Computed values

[r2SCAN] Zn solute diffusion along the fcc-Al Σ7 (321)/[-111] symmetric tilt GB (remark: this method missed its lab check): migration barrier of the pair of substitutional Zn and a vacancy on Al sites (along [-111]) = 0.67 eV, migration barrier of the pair of substitutional Zn and a vacancy on Al sites (along [1-45]) = 0.71 eV, migration barrier of the Zn interstitial or interstitialcy (along [-111]) = 0.86 eV, migration barrier of the Zn interstitial or interstitialcy (along [1-45]) = 0.89 eV